DFT results

transition-state theory on optB88-vdW//r2SCAN+rVV10 predicts that the reaction [C4H9S]* + CCTBA → [C4H9S]Co2(CO)5(C6H10)* + CO (CCTBA = dicobalt hexacarbonyl tert-butylacetylene) at a full inhibitor layer of butanethiol (bound by BuSH → C4H9S* + ½ H2; 5.7 per nm²) on clean ruthenium (0001) surface (surface cell area 1.57 nm², p = 10 Pa) (remark: not checked against measurements; from a constrained structure, not a true saddle; the final products' energy is unknown; with estimated vibrations) has a log10 of the net rate per site in s⁻¹ at 150 °C, for this reaction in the absence of competing ones of -82.0, a log10 of the net rate per site in s⁻¹ at 250 °C, for this reaction in the absence of competing ones of -67.5 and a log10 of the net rate per site in s⁻¹ at 350 °C, for this reaction in the absence of competing ones of -57.5.
transition-state theory on r2SCAN+rVV10 predicts that the reaction Ru(PhEt)(Et-chd) → Ru(PhEt)* + Et-chd (with further changes of bonds; Ru(PhEt)(Et-chd) = (1-ethyl-1,4-cyclohexadiene)(ethylbenzene)ruthenium) on TiN(111) ending in a complete oxygen layer at the would-be nitrogen sites, with every third O atom bonded to H (surface cell area 0.93 nm², p = 10 Pa) (remark: this method missed its lab check on sticking probabilities; crowded by its periodic images; from a constrained structure, not a true saddle; other bonds change too; with estimated vibrations) has a log10 of the net rate per site in s⁻¹ at 150 °C, for this reaction in the absence of competing ones of -5.6, a log10 of the net rate per site in s⁻¹ at 250 °C, for this reaction in the absence of competing ones of -4.5, a log10 of the net rate per site in s⁻¹ at 350 °C, for this reaction in the absence of competing ones of -4.4 and a log10 of the net rate per site in s⁻¹ at 450 °C, for this reaction in the absence of competing ones of -4.3.
transition-state theory on HSE06-D3(BJ)//r2SCAN+rVV10 predicts that the reaction N-H* + Ru(tmm)(CO)3 → N-Ru(CO)3(tmm·H)* (Ru(tmm)(CO)3 = tricarbonyl(trimethylenemethane)ruthenium) at a full inhibitor layer of octylphosphonic acid (bound by OctPO3H2 + NH2* → PC8H18O3* + NH3; 4.3 per nm²), less one molecule per cell, on amorphous Si3N4 with 4.3 NH2 and 4.3 NH per nm² (1.16 nm² cell, gas at 10 Pa) (remark: not checked against measurements; a lower path may exist; energies may be too low, as the slab itself rearranged; from a constrained structure, not a true saddle; its edge-sharing tetrahedra may be unusually reactive; one patch of a glass that a learned potential made; the final products' energy is unknown; the reference layer relaxed to a lower form; the slab has a lower form; with estimated vibrations) has a log10 of the net rate per site in s⁻¹ at 150 °C, for this reaction in the absence of competing ones of -64.0, a log10 of the net rate per site in s⁻¹ at 250 °C, for this reaction in the absence of competing ones of -51.8 and a log10 of the net rate per site in s⁻¹ at 350 °C, for this reaction in the absence of competing ones of -43.6.
transition-state theory on r2SCAN+rVV10 predicts that the reaction [C6H5N]H* + SiH(NMe2)3 → [C6H5N]SiH(NMe2)2* + HNMe2 (SiH(NMe2)3 = tris(dimethylamino)silane) at a full inhibitor layer of aniline (bound by aniline → C6H6N* + ½ H2; 2.7 per nm²) on bare W(110) (1.48 nm² cell, gas at 10 Pa) (remark: not checked against measurements; with estimated vibrations) has a log10 of the net rate per site in s⁻¹ at 150 °C, for this reaction in the absence of competing ones of -18.9, a log10 of the net rate per site in s⁻¹ at 250 °C, for this reaction in the absence of competing ones of -16.0 and a log10 of the net rate per site in s⁻¹ at 350 °C, for this reaction in the absence of competing ones of -14.1.
transition-state theory on ωB97M-V//r2SCAN+rVV10 gives the reaction [C4H9O3P]H* + HfCl4 → [C4H9O3P]HfCl3* + HCl at a full inhibitor layer of butylphosphonic acid (bound by BuPO3H2 + OH* → PC4H10O3* + H2O; 1.4 per nm²) on amorphous WO3 with 4.1 OH per nm² (a model of tungsten's native oxide) (1.46 nm² cell, gas at 10 Pa) (remark: not checked against measurements; an unconfirmed saddle; one patch of a glass that a learned potential made; with estimated vibrations) a log10 of the net rate per site in s⁻¹ at 150 °C, for this reaction in the absence of competing ones of 4.2, a log10 of the net rate per site in s⁻¹ at 250 °C, for this reaction in the absence of competing ones of 4.1 and a log10 of the net rate per site in s⁻¹ at 350 °C, for this reaction in the absence of competing ones of 4.0.
transition-state theory on r2SCAN+rVV10 gives the reaction MoO2Cl2 → MoO2Cl(H)* + Cl* (addition of the surface's O-H to its oxo ligand, with what it took from the surface in brackets, in which further bonds part too) on amino-functionalized HfO<sub>2</sub>(001) (monoclinic phase, μ-NH<sub>2</sub> coverage 3.8/nm², μ-OH coverage 3.8/nm²) (surface cell area 1.06 nm², p = 10 Pa) (remark: this method missed its lab check on sticking probabilities; a lower path may exist; other bonds change too; the product can fall back, so it assumes a further step that takes 1 s; the saddle may be that of another motion; the slab has a lower form; with estimated vibrations) a log10 of the net rate per site in s⁻¹ at 150 °C, for this reaction in the absence of competing ones of -1.9, a log10 of the net rate per site in s⁻¹ at 250 °C, for this reaction in the absence of competing ones of -1.3, a log10 of the net rate per site in s⁻¹ at 350 °C, for this reaction in the absence of competing ones of -1.2 and a log10 of the net rate per site in s⁻¹ at 450 °C, for this reaction in the absence of competing ones of -2.2.
transition-state theory on rev-vdW-DF2//r2SCAN+rVV10 gives the reaction [C4H9S]* + MoCl5 → Cl* + [C4H9S]MoCl4 at a full inhibitor layer of butanethiol (bound by BuSH → C4H9S* + ½ H2; 6.1 per nm²) on clean cobalt (0001) surface (surface cell area 1.47 nm², p = 10 Pa) (remark: not checked against measurements; a higher saddle may lie on the way; an inhibitor lifts off the surface, over an unknown barrier; from a constrained structure, not a true saddle; includes a rearrangement of the surface; the adsorbed precursor is ionized, so this holds only at about one per cell; the separated products may be too high; the top may be a constrained point on the way into the layer; with estimated vibrations) a log10 of the net rate per site in s⁻¹ at 250 °C, for this reaction in the absence of competing ones of -20.7, a log10 of the net rate per site in s⁻¹ at 400 °C, for this reaction in the absence of competing ones of -16.3 and a log10 of the net rate per site in s⁻¹ at 550 °C, for this reaction in the absence of competing ones of -13.4.
transition-state theory on optB88-vdW//r2SCAN+rVV10 gives the reaction Zr(NMe2)4 → C8H23N4Zr* + H* (by C-H scission; Zr(NMe2)4 = tetrakis(dimethylamido)zirconium) on non-crystalline RuO<sub>2</sub> skin on Ru(0001) carrying 3.8 OH groups per nm² (native oxide of ruthenium, modelled) (surface cell area 1.57 nm², p = 10 Pa) (remark: r2SCAN+rVV10 missed its lab check on sticking probabilities; includes a change of the surface's moments; includes a rearrangement of the surface; its electronic state is in doubt; one patch of a glass that a learned potential made; the product can fall back, so it assumes a further step that takes 1 s; with estimated vibrations) a log10 of the net rate per site in s⁻¹ at 150 °C, for this reaction in the absence of competing ones of -4.2, a log10 of the net rate per site in s⁻¹ at 250 °C, for this reaction in the absence of competing ones of -1.0, a log10 of the net rate per site in s⁻¹ at 350 °C, for this reaction in the absence of competing ones of 0.4 and a log10 of the net rate per site in s⁻¹ at 450 °C, for this reaction in the absence of competing ones of 0.4.
transition-state theory on r2SCAN+rVV10 predicts that the reaction O-[C3H9Si]* + SiH(NMe2)3 → O-SiH(NMe2)2* + [C3H9Si]NMe2 (SiH(NMe2)3 = tris(dimethylamino)silane) at a full inhibitor layer of (dimethylamino)trimethylsilane (bound by SiMe3(NMe2) + H* → SiC3H9* + C2H7N; 0.7 per nm²) on SiOCH model surface of methylated a-SiO<sub>2</sub> (2.8 Si-CH<sub>3</sub>/nm², 1.4 OH/nm²) (surface cell area 1.45 nm², p = 10 Pa) (remark: not checked against measurements; from a constrained structure, not a true saddle; one patch of a glass that a learned potential made; the slab may have a lower form; with estimated vibrations) has a log10 of the net rate per site in s⁻¹ at 150 °C, for this reaction in the absence of competing ones of -17.7, a log10 of the net rate per site in s⁻¹ at 250 °C, for this reaction in the absence of competing ones of -14.9 and a log10 of the net rate per site in s⁻¹ at 350 °C, for this reaction in the absence of competing ones of -13.1.
transition-state theory on rev-vdW-DF2//r2SCAN+rVV10 gives the reaction C4H7O* + H2 → C4H8O + H* at a full inhibitor layer of butanoic acid (bound by nPrCOOH → C4H7O* + O* + ½ H2; 3.9 per nm²) on clean molybdenum (110) surface (surface cell area 1.54 nm², p = 10 Pa) (remark: r2SCAN+rVV10 missed its lab check on layers' densities and losses; the loss may only thin the layer; the top comes before the co-reactant splits; with estimated vibrations) a log10 of the net rate per site in s⁻¹ at 150 °C, for this reaction in the absence of competing ones of -7.5, a log10 of the net rate per site in s⁻¹ at 250 °C, for this reaction in the absence of competing ones of -4.5, a log10 of the net rate per site in s⁻¹ at 350 °C, for this reaction in the absence of competing ones of -2.5 and a log10 of the net rate per site in s⁻¹ at 450 °C, for this reaction in the absence of competing ones of -1.1.
transition-state theory on r2SCAN+rVV10 predicts that the reaction RuO4 → RuO3* + O* at a full inhibitor layer of isopropanol (bound by iPrOH → C3H7O* + ½ H2; 3.4 per nm²) on clean copper (111) surface (surface cell area 1.48 nm², p = 10 Pa) (remark: not checked against measurements; the inhibitors move aside, over an unknown barrier; the product can fall back, so it assumes a further step that takes 1 s; with estimated vibrations) has a log10 of the net rate per site in s⁻¹ at 150 °C, for this reaction in the absence of competing ones of -1.9, a log10 of the net rate per site in s⁻¹ at 250 °C, for this reaction in the absence of competing ones of -1.4 and a log10 of the net rate per site in s⁻¹ at 350 °C, for this reaction in the absence of competing ones of -1.1.
transition-state theory on optB88-vdW//r2SCAN+rVV10 predicts that the reaction MoO2Cl2 → MoOCl* + O* + Cl* (in which further bonds part too) on bare WC(0001), ending in W (0.88 nm² cell, gas at 10 Pa) (remark: r2SCAN+rVV10 missed its lab check on sticking probabilities; a bond of the adsorbed molecule is much longer than in the gas; a lower path may exist; a lower, reacted state exists; a structure isn't fully relaxed; other bonds change too; with estimated vibrations) has a log10 of the net rate per site in s⁻¹ at 150 °C, for this reaction in the absence of competing ones of 0.1, a log10 of the net rate per site in s⁻¹ at 250 °C, for this reaction in the absence of competing ones of 2.5, a log10 of the net rate per site in s⁻¹ at 350 °C, for this reaction in the absence of competing ones of 3.8 and a log10 of the net rate per site in s⁻¹ at 450 °C, for this reaction in the absence of competing ones of 4.1.
transition-state theory on rev-vdW-DF2//r2SCAN+rVV10 gives the reaction O-[C3H9Si]* + Ru(EtCp)2 → O-Ru(EtCp)* + [C3H9Si]EtCp (Ru(EtCp)2 = bis(ethylcyclopentadienyl)ruthenium) at a full inhibitor layer of (dimethylamino)trimethylsilane (bound by SiMe3(NMe2) + H* → SiC3H9* + C2H7N; 2.3 per nm²) on rutile SnO<sub>2</sub>(110) bearing 4.7 on-top (terminal) OH and 4.7 bridging OH per square nanometre (surface cell area 1.29 nm², p = 10 Pa) (remark: not checked against measurements; from a constrained structure, not a true saddle; sensitive to the slab's thickness; the final products' energy is unknown; with estimated vibrations) a log10 of the net rate per site in s⁻¹ at 150 °C, for this reaction in the absence of competing ones of -62.5, a log10 of the net rate per site in s⁻¹ at 250 °C, for this reaction in the absence of competing ones of -50.6 and a log10 of the net rate per site in s⁻¹ at 350 °C, for this reaction in the absence of competing ones of -42.5.
transition-state theory on optB88-vdW//r2SCAN+rVV10 gives the reaction MoH2(C5H5)* + H2 → MoH3* + CpH on hydroxylated monoclinic ZrO2(-111), with 4.5 bridging OH per nm², carrying the product of O-H* + MoCp2H2 → O-MoH2(C5H5)* + CpH (surface cell area 1.33 nm², p = 10 Pa) (remark: not checked against measurements; the saddle covers only part of the step) a log10 of the net rate per site in s⁻¹ at 150 °C, for this reaction in the absence of competing ones of -12.6, a log10 of the net rate per site in s⁻¹ at 250 °C, for this reaction in the absence of competing ones of -8.8, a log10 of the net rate per site in s⁻¹ at 350 °C, for this reaction in the absence of competing ones of -6.2 and a log10 of the net rate per site in s⁻¹ at 450 °C, for this reaction in the absence of competing ones of -4.4.
transition-state theory on optB88-vdW//r2SCAN+rVV10 gives the reaction C2H5O* → C2H4O + H* at a full inhibitor layer of ethanol (bound by EtOH → C2H5O* + H*; 5.1 per nm²) on bare C54-TiSi<sub>2</sub>(001) slab (1.57 nm² supercell) (remark: r2SCAN+rVV10 missed its lab check on layers' densities and losses; a lower path may exist; the loss may only thin the layer; the slab has a lower form; with estimated vibrations) a log10 of the net rate per site in s⁻¹ at 150 °C, for this reaction in the absence of competing ones of -8.6, a log10 of the net rate per site in s⁻¹ at 250 °C, for this reaction in the absence of competing ones of -3.8, a log10 of the net rate per site in s⁻¹ at 350 °C, for this reaction in the absence of competing ones of -0.8 and a log10 of the net rate per site in s⁻¹ at 450 °C, for this reaction in the absence of competing ones of 1.1.
transition-state theory on optB88-vdW//r2SCAN+rVV10 gives the reaction MoO2(acac)2 → C10H13MoO6* + H* (by C-H scission, on the surface's metal atoms; MoO2(acac)2 = bis(acetylacetonato)dioxomolybdenum) on bare TaN(100) (cubic, distorted) (surface cell area 1.54 nm², p = 10 Pa) (remark: r2SCAN+rVV10 missed its lab check on sticking probabilities; a structure isn't fully relaxed; assumes that the H is carried off; crowded by its periodic images; its electronic state is in doubt; other bonds change too; the adsorbed molecule has a nearly broken bond; the ideal slab's distortion is peculiar to this cell) a log10 of the net rate per site in s⁻¹ at 150 °C, for this reaction in the absence of competing ones of 4.2, a log10 of the net rate per site in s⁻¹ at 250 °C, for this reaction in the absence of competing ones of 4.1, a log10 of the net rate per site in s⁻¹ at 350 °C, for this reaction in the absence of competing ones of 4.1 and a log10 of the net rate per site in s⁻¹ at 450 °C, for this reaction in the absence of competing ones of 4.0.
transition-state theory on rev-vdW-DF2//r2SCAN+rVV10 predicts that the reaction MoO2(acac)2 → MoO2(acac)* + acac* (MoO2(acac)2 = bis(acetylacetonato)dioxomolybdenum) on clean platinum (111) surface (surface cell area 1.67 nm², p = 10 Pa) (remark: this method missed its lab check on sticking probabilities; a lower path may exist; a structure isn't fully relaxed; its electronic state is in doubt; the product can fall back, so it assumes a further step that takes 1 s; the saddle covers only part of the step; with estimated vibrations) has a log10 of the net rate per site in s⁻¹ at 150 °C, for this reaction in the absence of competing ones of -1.7, a log10 of the net rate per site in s⁻¹ at 250 °C, for this reaction in the absence of competing ones of -2.2, a log10 of the net rate per site in s⁻¹ at 350 °C, for this reaction in the absence of competing ones of -4.7 and a log10 of the net rate per site in s⁻¹ at 450 °C, for this reaction in the absence of competing ones of -6.4.
transition-state theory on optB88-vdW//r2SCAN+rVV10 gives the reaction Hf(MeCp)2Me2 → HfC13H17* + CH3* (Hf(MeCp)2Me2 = dimethylbis(methylcyclopentadienyl)hafnium) on amorphous MoO<sub>3</sub> with an OH density of 4.1 nm⁻², as a model of native Mo oxide (surface cell area 1.46 nm², p = 10 Pa) (remark: r2SCAN+rVV10 missed its lab check on sticking probabilities; a higher saddle may lie on the way; a spin crossing wasn't calculated; its electronic state is in doubt; one patch of a glass that a learned potential made; the path was followed in a higher electronic state; the product isn't quite the equation's; with estimated vibrations) a log10 of the net rate per site in s⁻¹ at 150 °C, for this reaction in the absence of competing ones of 1.3, a log10 of the net rate per site in s⁻¹ at 250 °C, for this reaction in the absence of competing ones of 0.8, a log10 of the net rate per site in s⁻¹ at 350 °C, for this reaction in the absence of competing ones of 0.4 and a log10 of the net rate per site in s⁻¹ at 450 °C, for this reaction in the absence of competing ones of -0.1.